Simulation summary

Task: estimate the HSE06 ΔSCF on r2SCAN+rVV10 geometries result for a surface O atom (bonded to Si; accepting an H bond from N, accepting 2 H bonds from O; level with the adsorbate-free surface's top heavy atom) beside reacted N,N'-diisopropyl-N'',N''-dimethylguanidine (turned into C9H22N3 (with H from the slab, with no bond to the surface)) on α-cristobalite SiO2(101) with 4.9 single silanols per nm² (coverage 0.61 per nm²) (remark: its lab check passed, but had no case like this; other products may be lower).
Answer: core-level O 1s binding energy (from the vacuum level of the adsorbate-free surface, calibrated to one measured line) 535.35 eV and core-level O 1s binding-energy shift (relative to the substrate's own line) -2.61 eV